Computed values

Compound, Theory, Remark, log10 of the desorption rate constant in s⁻¹ at 200 °C, log10 of the desorption rate constant in s⁻¹ at 300 °C, log10 of the desorption rate constant in s⁻¹ at 400 °C
AlCl2I adsorbed on Al/Cu-terminated η2-CuAl (001) (b < c < a axis convention), detailed balance with unit sticking on rev-vdW-DF2, this method missed its lab check on binding energies, -6.2, -2.2, 0.7